Crystal & Symmetry & Functional & Remark & Enthalpy of formation [eV/atom] \\
\hline
CoCu$_3$Pt$_4$ & I4/mmm & SOGGA & - & -0.09 \\
Hg$_2$S$_7$Zn$_5$ & I$\bar{4}$m2 & DFT (LDA) & - & -0.81 \\
Al$_3$Mo & P6$_3$/mmc & DFT-PBEsol & - & -0.14 \\
GeHfSe$_6$Zr & P3m1 & PET-OMat-S (machine-learned potential) & - & -0.62 \\
HfS$_6$SnTi & Cm & PET-OMAD-S (machine-learned potential) & doubtful: it includes the strain energy of another functional's geometry & -1.09 \\
GaIn$_4$Zn$_3$Zr$_8$ & I4/mmm & PET-OMat-S (machine-learned potential) & - & -0.33 \\
Br$_4$CdGe & C2/m & DFT (LDA) & doubtful: it includes the strain energy of another functional's geometry & -0.97 \\
WZnAl2 & I4/mmm & DFT-PBEsol & - & -0.12 \\